{"formula": "Sn3GeSi2", "sg": "Imm2", "case": "(010) surface, 8.6 Å film, hydrogen-capped", "xc": "PBE+D3(BJ)", "electron affinity [eV]": 4.1}
{"formula": "fergusonite YNbO₄", "sg": "C2/c, No. 15", "case": "(110)-oriented surface, 14.4 Å thick film", "xc": "DFT (PBE)", "electron affinity [eV]": 1.9}
{"formula": "Sc₂O₃ (scandium oxide)", "sg": "R3̄c, No. 167", "case": "(0001)-oriented surface, 4.8 Å thick film", "xc": "DFT (PBEsol)", "electron affinity [eV]": 1.0}
{"formula": "Sn₂SiGe₃", "sg": "Cm, No. 8", "case": "(010)-oriented surface, 4.3 Å thick hydrogen-passivated film", "xc": "HSE06 hybrid DFT", "electron affinity [eV]": 3.0}
{"formula": "Pb₄SnSe₄Te", "sg": "R3m, No. 160", "case": "(112̄0)-oriented surface, 6.5 Å thick film", "xc": "DFT (PBEsol)", "electron affinity [eV]": 4.1}
{"formula": "In3Al2As4Sb", "sg": "Cm", "case": "(010) surface, 4.3 Å film", "xc": "DFT (PBEsol)", "electron affinity [eV]": 3.7}
{"formula": "Sn3Se2Te", "sg": "P-3m1", "case": "(11-20) surface, 4.4 Å film", "xc": "revTPSS", "electron affinity [eV]": 3.6}
{"formula": "La₄S₅O", "sg": "Cm, No. 8", "case": "(010)-oriented surface, 4.3 Å thick film", "xc": "PBE+D3(BJ)", "electron affinity [eV]": 2.7}
{"formula": "In₂GaP₃ (indium gallium phosphide)", "sg": "Imm2, No. 44", "case": "(010)-oriented surface, 18.2 Å thick film", "xc": "DFT-LDA", "electron affinity [eV]": 4.3}
{"formula": "M'-YTaO₄", "case": "(010)-oriented surface, 16.3 Å thick film", "xc": "DFT-LDA", "electron affinity [eV]": 3.9}
{"formula": "Sr₂FeH₆ (strontium iron hydride)", "sg": "Fm3̄m, No. 225", "case": "(111)-oriented surface, 17.2 Å thick film", "xc": "DFT (PBEsol)", "remark": "doubtful", "electron affinity [eV]": 1.2}
{"formula": "γ-GaSe", "case": "nanosheet, 3-layer", "xc": "DFT-LDA", "electron affinity [eV]": 4.2, "experiment": "GaSe (phase not stated): electron affinity = 3.35 eV"}
{"formula": "MoSeTe", "case": "neutral Te vacancy (site 2 of 2) in a sheet, 36-atom cell", "xc": "optB88-vdW", "remark": "doubtful", "electron affinity [eV]": 5.0}
{"formula": "2H-GeC", "case": "(101̄0)-oriented surface, 14.1 Å thick hydrogen-passivated film", "xc": "revPBE+D3(BJ)", "electron affinity [eV]": 1.5}
{"formula": "zincblende GaAs", "case": "(110)-oriented surface, 12.2 Å thick film", "xc": "DFT (PBEsol)", "electron affinity [eV]": 4.0, "experiment": "electron affinity = 4.07 eV (single crystal, (110) face, photoelectric threshold minus gap)"}
{"formula": "ordered InSe₀.₅S₀.₅", "sg": "Cm, No. 8", "case": "nanosheet, 2-layer", "xc": "PBE+D3(BJ)", "remark": "doubtful", "electron affinity [eV]": 4.5}
{"formula": "In₂AlP₃ (indium aluminum phosphide)", "sg": "Imm2, No. 44", "case": "(010)-oriented surface, 12.2 Å thick film", "xc": "PBE+D3(BJ)", "electron affinity [eV]": 3.9}
{"formula": "SnSi₅ (tin silicide)", "sg": "Imm2, No. 44", "case": "(010)-oriented surface, 5.9 Å thick hydrogen-passivated film", "xc": "DFT-LDA", "electron affinity [eV]": 3.4}
{"formula": "ordered Sn₀.₅Si₀.₅O₂", "sg": "I4₁/amd, No. 141", "case": "(110)-oriented surface, 9.3 Å thick film", "xc": "DFT (PBE)", "electron affinity [eV]": 6.1}
{"formula": "BiSbTe₃", "sg": "P2₁/m, No. 11", "case": "nanosheet, 1L", "xc": "RPBE+D3(BJ)", "electron affinity [eV]": 4.2}
{"formula": "ordered Al₀.₅Ga₀.₅N", "sg": "P3m1, No. 156", "case": "(112̄0)-oriented surface, 7.9 Å thick film", "xc": "HSE06@PBE", "electron affinity [eV]": 3.3}
{"formula": "In₅GaAs₆ (indium gallium arsenide)", "sg": "Cm, No. 8", "case": "(010)-oriented surface, 13.0 Å thick film", "xc": "DFT (PBE)", "electron affinity [eV]": 4.3}
{"formula": "BiSb₃Se₆", "case": "Ti_Sb (site 1 of 3) in a sheet, substitution level 1/6", "xc": "r2SCAN meta-GGA", "remark": "doubtful", "electron affinity [eV]": 4.8}
{"formula": "GaAlP2", "sg": "R3m", "case": "(11-20) surface, 11.6 Å film", "xc": "DFT (PBEsol)", "electron affinity [eV]": 4.5}
{"formula": "GaAl3Sb4", "sg": "R3m", "case": "(11-20) surface, 10.9 Å film", "xc": "BLYP+D3", "electron affinity [eV]": 3.7}
{"formula": "diamond-cubic Ge", "case": "(110)-oriented surface, 6.0 Å thick hydrogen-passivated film", "xc": "rSCAN", "electron affinity [eV]": 3.4}
{"formula": "SnPtS2Se2", "sg": "P2/m", "case": "sheet, 2 layers", "xc": "HSE06@PBE", "electron affinity [eV]": 4.6}
{"formula": "InBr₃ (indium bromide)", "sg": "C2/m, No. 12", "case": "nanosheet, 1L", "xc": "DFT-LDA", "electron affinity [eV]": 4.3}
{"formula": "w-AlN", "case": "(101̄0)-oriented surface, 5.4 Å thick film", "xc": "MS2", "electron affinity [eV]": 3.0, "experiment": "AlN (P63mc): electron affinity = 1.9 eV"}
{"formula": "In₂AlSb₂As", "sg": "P3m1, No. 156", "case": "(112̄0)-oriented surface, 8.9 Å thick film", "xc": "DFT (PBE)", "electron affinity [eV]": 3.8}
{"formula": "MnSnCl₆ (manganese tin chloride)", "sg": "R3, No. 146", "case": "nanosheet, 1L", "xc": "DFT (PBE)", "electron affinity [eV]": 4.9}
{"formula": "Ge2NPO", "sg": "Cc", "case": "(010) surface, 12.4 Å film", "xc": "DFT (PBEsol)", "electron affinity [eV]": 4.4}